SrCu3Ge2 [C2/m]; r²SCAN; atomic volume 18 Å³ per atom